- trigonal Ni2RhCo7 in P3m1: MVS net magnetization 1.51 μB/atom